| Compound | Symmetry | Case | Functional | Result |
|---|---|---|---|---|
| Pb3Zr2TiO9 | No. 156 | - | r2SCAN meta-GGA | formation energy -2.64 eV per atom |
| Zn2Ti3O8 | No. 186 | Pr on the Ti site | r²SCAN, against HSE06's band edges | defect's donor level, below the conduction-band bottom 3.04 eV; defect's acceptor level, above the valence-band top 1.00 eV; defect's deepest level, from the nearer band edge 1.00 eV |